DFT results

DFT (PBEsol) gives ordered Cd<sub>0.25</sub>Zn<sub>0.75</sub>S<sub>0.5</sub>Se<sub>0.5</sub> [Pm] an electron effective mass of 0.12 m_e.
DFT (r2SCAN) gives PdInAgCu [P4mm] (in the unit cell of PdAuAgCu) a product of resistivity and electron mean free path along the c direction of 10.88 10⁻¹⁶ Ω m².